Computed values

r2SCAN meta-GGA gives Os3Pt in I4/mmm a shear modulus of 239 GPa and an E-modulus of 595 GPa.

r²SCAN+rVV10 gives Ni2Te4I in C2, monoclinic a shear modulus of 18 GPa and an E-modulus of 46 GPa.

r2SCAN meta-GGA gives Nb2Cu intermetallic in I4/mmm, tetragonal a shear modulus of 52 GPa and an E-modulus of 142 GPa.

r²SCAN+rVV10 predicts that Ag8ZrTe6 (silver zirconium telluride) in R-3, rhombohedral has a shear modulus of 19 GPa and an E-modulus of 49 GPa.

DFT (PBEsol) gives Pb7ZnZr8O24 (lead zinc zirconium oxide) in P1, triclinic a shear modulus of 56 GPa and an E-modulus of 139 GPa.

r2SCAN meta-GGA predicts that Fe3Pt7 intermetallic in C2/m, monoclinic has a shear modulus of 73 GPa and an E-modulus of 199 GPa.

r2SCAN meta-GGA predicts that TaNbTc2 intermetallic in Fm-3m, cubic has a shear modulus of 132 GPa and an E-modulus of 338 GPa.

r2SCAN meta-GGA gives C15 HfW2 in Fd-3m, cubic a shear modulus of 102 GPa and an E-modulus of 267 GPa.